Simulation summary

MgAl2Se4 (R-3m) by hybrid DFT (HSE06) -> ΔH_f -1.1 eV per atom
Ti3CN (Imm2) by DFT (r2SCAN) -> theoretical energy band gap 0.0 eV
monoclinic POCl5 (#11) by r2SCAN+D4 -> volume per atom 27 Å³ per atom
triclinic CrSCl (#1) by DFT-PBE -> ΔH_f -0.9 eV per atom
monoclinic CoLiPO4 (#4) by r2SCAN+U -> ΔH_f -2.3 eV per atom
cubic MoLiO2 (#227) by r2SCAN+U -> magnetization M 0.0 μ_B/atom
K2CuP (Cmcm) by DFT (r2SCAN) -> ΔH_f -0.4 eV per atom
orthorhombic ScSrF5 (#63) by r2SCAN+rVV10 -> crystallographic density D_x 3.40 g/cc, energy relative to competing phases 94 meV/atom, cohesive energy 5.73 eV per atom